First-principles data

r2SCAN+rVV10 with HSE06 band edges predicts that a cubic ScPtSb(110)/cubic ZnSe(110) stack has a valence band offset (film relative to the substrate) of 1.69 eV and a conduction band offset (film relative to the substrate) of 0.13 eV.
r2SCAN+rVV10 predicts that a cubic SiGe(110)/tetragonal AlGaAs2(100) [zincblende (110)] stack (remark: not checked against measurements) has a valence band offset (film relative to the substrate) of 0.62 eV and a conduction band offset (film relative to the substrate) of -0.07 eV.